DFT results

one excess H2O in molecular or dissociated (2 OH) form in a-InGaZnO (In/Ga/Zn = 2/1/2), Fermi level set to the conduction-band minimum, against water vapor | HSE06 (relaxed in HSE06) (remark: a learned potential made the glass; not checked against measurements, and a related check on crystals missed; without dispersion) | standard deviation over sites beside voids of the formation energy, charge 0, as two hydroxyls: 0.33 eV
interstitial N₂ molecule in a-GaZnO with Ga:Zn = 2:1, EF at the CBM, relative to N₂ gas | DFT (r2SCAN) (remark: a learned potential made the glass; not checked against measurements; without dispersion) | standard deviation among sites neighboring voids of the formation energy of the defect with charge 0: 0.31 eV